DFT-r2SCAN run on ScTiRu2 (P4/mmm) finished: real part ε1 of the complex permittivity for 633 nm light = 12, Im(ε) at 633 nm = 30
DFT-r2SCAN run on CaLa4Zn (P4/mmm) finished: elastic modulus c11 = 51.1 GPa, elastic modulus c12 = 8.5 GPa, elastic modulus c13 = 20.0 GPa, elastic modulus c33 = 34.7 GPa, elastic modulus c44 = 24.1 GPa, elastic modulus c66 = 12.8 GPa